Crystal  Space group  Functional  Formation energy from the elements [eV/atom]
CsPt3Ga4  P4/mmm  r2SCAN+rVV10  -0.46
BaLa2Sc2Si2S  P4/nmm  r²SCAN  -1.10
tetragonal TaNbS  P4/nmm, no. 129  vdW-DF3-opt2  -0.72
trigonal GdIn<sub>3</sub>Ga<sub>8</sub>F<sub>36</sub>  P321, no. 150  r²SCAN  -2.97
orthorhombic GeSi<sub>7</sub>  Pmn2<sub>1</sub>, no. 31  HSE  0.02
Ca3CrN3  P63/m  r²SCAN  -1.06
monoclinic BaZn(PO<sub>4</sub>)F  P2<sub>1</sub>/c, no. 14  GGA-PBEsol  -2.62
triclinic W(NH<sub>3</sub>)O<sub>3</sub>  P1, no. 1  r2SCAN+rVV10  -1.40